When ZrRuNiIn (F-43m) is calculated with MACE-MPA-0 (machine-learned potential), the isotropic aggregate VP is 4.671 km s⁻¹, the polycrystalline transverse sound velocity is 2.067 km s⁻¹ and the Debye temperature ΘD from the average sound velocity is 272.2 K. We ran LDA+U on O-site S (SO) (site 4 of 4) in MgMn4O8 (C2) (1 in every 16 substituted) and found that its total spin magnetic moment of the cell is 0.000 μ_B and its largest local magnetic moment (spin contribution) is 3.750 μ_B. We ran r²SCAN on CaPb4Te4Se (I4/m) and found that its hole effective mass (harmonic mean over directions) is 0.209 m0 and its CaPb4Te5–CaPb4Se5 mixing energy (I4/m endmembers as reference) is 10.80 meV/atom. We ran GGA-PBEsol on the (110) surface of CaPdBi (F-43m) (4.7 Å slab) and found that its work function φ is 3.32 eV. When Mg substituting for Cd in Cu2CdGeTe4 (I-42m) (1 in 4) is calculated with HSE12s, the theoretical highest occupied to lowest unoccupied eigenvalue gap is 0.745 eV. We ran AM05 on Ga-site Hg (HgGa) in Zr4GaSb (P4/mcc) (1 in every 4 substituted) and found that its D(E) averaged from about 0.4 eV below to about 0.4 eV above EF is 0.755 states/eV per atom. We ran HSE12 on the (101) surface of V2Pt (I4/mmm) (12.9 Å slab) and found that its D(E) averaged from about 0.2 eV below to about 0.2 eV above EF is 0.451 states/eV per atom. When neutral Ti on the Sn site (TiSn) in Zr2TiSn (P4/mmm) (32-atom host supercell) is calculated with rMS-RPBEl, the D(E) averaged from about 0.4 eV below to about 0.4 eV above EF is 1.185 states/eV per atom. When a neutral Sc-site vacancy (VSc) (site 2 of 2) in Sc3PdAg3O8 (C2/m) (30-atom host supercell) is calculated with OFR2, the total spin magnetic moment of the cell is 3 μ_B and the largest local magnetic moment (spin contribution) is 0.550 μ_B. When neutral Bi on the Mn site (BiMn) in Mn2BiTe (P-6m2) (32-atom host supercell) is calculated with r²SCAN (remark: doubtful: it relaxed to a cell whose proportions differ from the given one's by over 8%), the D(E) averaged from about 0.4 eV below to about 0.4 eV above EF is 0.417 states/eV per atom, the spin polarization P close to the Fermi level is 15.83 %, the total spin magnetic moment of the cell is 65.44 μ_B and the largest local magnetic moment (spin contribution) is 4.505 μ_B. We ran r²SCAN on Au substituting for Ag in AgSnBi (F-43m) (12.5% Au) and found that its D(E) averaged from about 0.4 eV below to about 0.4 eV above EF is 0.371 states/eV per atom. We ran BLYP on the (110) surface of Pd8Si2P (C2/m) (7.7 Å slab) and found that its work function φ is 4.14 eV. We ran HSE06 on the (11-20) surface of BaRhTeO6 (P312) (5.2 Å film) and found that its magnetic moment is 0.11 μ_B/atom. When a neutral Ge-site vacancy (VGe) (site 6 of 6) in Ge6SiC (P1) (32-atom host supercell, chemical potentials taken from the elemental phases) is calculated with LDA (remark: doubtful: it includes the strain energy of another functional's geometry), the formation energy is 1.21 eV. When Ag substituting for Pd (next to 2 In and 10 Pd) in Pd5In (R32) (1 in 20) is calculated with GGA-PBEsol, the substitutional energy is 0.13 eV. We ran r²SCAN on TiPtPd2 (P4/mmm) and found that its volume per atom is 14.8 Å3/atom. We ran PET-OMat-S (machine-learned potential) on TaIr4Al5 (P4/mmm) and found that its incompressibility is 207 GPa. We ran r²SCAN on a neutral Al-site vacancy (VAl) in Ti3Nb2Al2C3 (R-3m) (40-atom host supercell) and found that its D(E) averaged from about 0.4 eV below to about 0.4 eV above EF is 0.409 states/eV per atom. When Zr5ZnPb3 (P6_3/mcm) is calculated with GGA-PBEsol, the volume per atom is 21.3 Å3/atom. We ran r²SCAN on MnNi3Zn2 (P4/mmm) and found that its D(E) averaged from about 0.4 eV below to about 0.4 eV above EF is 0.409 states/eV per atom, its spin polarization P close to the Fermi level is -12.66 % and its largest local magnetic moment (spin contribution) is 3.756 μ_B. When the (101) surface of La4YSn3 (I4/mcm) (11.1 Å slab) is calculated with PET-OMAD-S (machine-learned potential), the E_surf is 0.71 J m⁻². We ran GGA-PBEsol on ZnHfN2 (R-3m) and found that its softest optical mode frequency at q = 0 (negative if unstable) is 89.15 cm⁻¹, its average electronic part of the relative permittivity is 8.145, its long-wavelength refractive index n∞ averaged over polarisation directions is 2.854 and its Δn (ne − no) is 0.062. We ran r²SCAN on Rh-site Ag (Ag_Rh) in V6RhGa (Pm-3) (1 in every 4 substituted) and found that its cell parameter a is 4.761 Å, its mean distance between the dopant and its 12 nearest neighbours is 2.705 Å and its change in cell volume per atom is 0.919 %. When a (110) thin film of Mn2Fe3Co2 (thickness ≈ 11 Å, indices referred to the ordered cell, Pd substituted for the outermost Co) is calculated with HSE06 (remark: doubtful), the work function φ is 4.29 eV.